Calculated properties

## Cs<sub>3</sub>Cd<sub>2</sub>GeCl<sub>9</sub> (P-3m1)
r2SCAN+rVV10 results
volume: 28.6 Å³ per atom

## LaY3Mg (C2/m)
r²SCAN results
plasma frequency: 1.46 eV
rms Fermi velocity: 1.76 ×10⁵ m/s
resistivity times mean free path: 44.1 ×10⁻¹⁶ Ω m²
lowest plasma frequency: 0.95 eV
highest plasma frequency: 2.08 eV
resistivity times mean free path along best axis: 23.2 ×10⁻¹⁶ Ω m²